compound, case, functional, remark, Arrhenius activation energy of the surface reaction starting from the adsorbed state at 400 °C [eV], log10[k(400 °C)/s⁻¹] for the adsorbed precursor state reacting, log10 of the back-reaction rate constant in s⁻¹ at 400 °C, E_A (Arrhenius) for volatile product desorption at 400 °C [eV], log10 k_des (k_des in s⁻¹) for the gaseous product at 400 °C, log10 of the reaction probability per surface collision at 400 °C
amorphous SiO2 with 4.1 OH per nm², "reaction O-H* + MoF6 → O-MoF5* + HF at a full inhibitor layer of acetylacetone (enol) (bound by Hacac → C5H7O2* + H*; 0.7 per nm²), 1.45 nm² cell, gas at 10 Pa", transition-state theory on HSE06-D3(BJ)//r2SCAN+rVV10, not checked against measurements; one patch of a glass that a learned potential made; the slab has a lower form; with estimated vibrations, 0.87, 5.9, 7.2, 0.27, 13.1, -4.9